First-principles data

According to r²SCAN+rVV10, a neutral missing Cu atom (VCu) in Cu3InTe4 (P-4m2, No. 115) (under copper-rich conditions) has a defect formation energy of 0.64 eV. According to DFT (r2SCAN), a neutral missing N atom (VN) in Mg2NbN3 (C2/c, No. 15) (under nitrogen-rich conditions) has a defect formation energy of 3.61 eV. According to DFT (r2SCAN), a neutral missing O atom (VO) in ZrGe2O6 (C2/c, No. 15) (under oxygen-rich conditions) has a defect formation energy of 3.33 eV. At the DFT (r2SCAN) level, a neutral missing Te atom (VTe) in CuInSiTe4 (I-4, No. 82) (under tellurium-rich conditions) shows a defect formation energy of 1.89 eV. At the DFT (r2SCAN) level, a neutral missing O atom (VO) in Ba6Ni5O15 (R32, No. 155) (under oxygen-rich conditions) shows a defect formation energy of 1.24 eV. According to DFT (r2SCAN), a neutral missing S atom (VS) in Cu2CdSnTe2S2 (Fmm2, No. 42) (under sulfur-rich conditions) has a defect formation energy of 1.75 eV. At the DFT (r2SCAN) level, a neutral O vacancy in TaO (Pm-3m) (O-rich) shows a defect formation energy of 5.62 eV. According to r²SCAN+U, a neutral missing O atom (VO) in Ni2GaO2(BO3) ludwigite (under oxygen-rich conditions) has a defect formation energy of 5.29 eV. According to DFT (r2SCAN), a neutral missing Ga atom (VGa) in NaPt4Ga2 (P4_2/mnm, No. 136) (under gallium-rich conditions) has a defect formation energy of 2.89 eV. At the DFT (PBEsol) level, a neutral missing In atom (VIn) in AgMg2InTe4 (I-42m, No. 121) (under indium-rich conditions) shows a defect formation energy of 3.14 eV. According to hybrid DFT (HSE06), a neutral missing Te atom (VTe) in kesterite-type Cu2ZnGeTe4 (under tellurium-rich conditions) has a defect formation energy of 1.80 eV. According to r²SCAN+rVV10, a neutral missing Ga atom (VGa) in GaAlSb2 (R3m, No. 160) (under gallium-rich conditions) has a defect formation energy of 2.65 eV. According to DFT (PBEsol), a neutral O vacancy in KPbVO4 (Pnma) (O-rich) has a defect formation energy of 4.66 eV. At the r²SCAN+rVV10 level, a neutral Se vacancy in Tl2HfSe3 (P21/m) (Se-rich) shows a defect formation energy of 2.92 eV. At the DFT (r2SCAN) level, a neutral missing Mo atom (VMo) in monoclinic MoO2 (under molybdenum-rich conditions) shows a defect formation energy of 3.83 eV. According to DFT (r2SCAN), a neutral missing N atom (VN) in In2GaN3 (Cmc2_1, No. 36) (under nitrogen-rich conditions) has a defect formation energy of 1.21 eV.